First-principles data

(1 1 0)-oriented K2NiF4-type Ba2RuO4 surface, top layer half a plane of O, then Ba2RuO2 by r2SCAN → surface energy γ 0.8 J/m2